| compound | symmetry | functional | remark | energy of mixing from AgAlO2 and CuAlO2 in the I-42d structure [meV/atom] |
|---|---|---|---|---|
| CuAgAl2O4 | I-4 | PBEsol | doubtful: the cell and its end members may not have kept one structure | 23.09 |